Simulation summary

Crystal & Symmetry & System & Functional & Remark & Result \\
\hline
Mg₃SSeTe & P3m1 & +1% uniaxial strain along [11-20] & DFT (PBE) & - & volume per atom 28 Å³/atom \\
ordered AlP$_{0.5}$As$_{0.5}$ & R3m, #160 & +2.4% biaxial strain parallel to (0001) & WC & - & calculated minimum direct band gap 1.704 eV \\
Li$_{2}$MoO$_{4}$Zr & P-6m2, #187 & -1.5% biaxial strain parallel to (0001) & DFT (PBEsol) & doubtful & lattice strain perpendicular to the (0001) planes 0.817 % \\
cubic cesium lead fluoride & - & - & PBE+D3(BJ) & - & Poisson's ratio (Voigt–Reuss–Hill average) 0.310; speed of sound (longitudinal, polycrystalline) 3.392 km s⁻¹; polycrystalline shear wave velocity 1.781 km s⁻¹; Debye temperature from elastic constants 207.1 K \\